r2SCAN+U run on Ge2 O7 V2 (space group C2/c, no. 15) finished: average vibrational frequency of the germanium atoms = 296 cm-1, average vibrational frequency of the vanadium atoms = 311 cm-1, average vibrational frequency of the oxygen atoms = 471 cm-1